DFT results

Ge substituting for Sn in A15 Nb3Sn (space group Pm-3n) (1 in 8) was studied in GGA-PBEsol, where its electronic density of states near the Fermi level (within about 0.4 eV) equals 1.125 states/eV per atom. Within HSE06 hybrid DFT, Cs2RbCr3Se6 (space group Cm) is found to have an aggregate shear-wave velocity V_S of 2.314 km s⁻¹ and a Debye temperature from elastic wave velocities of 258.3 K.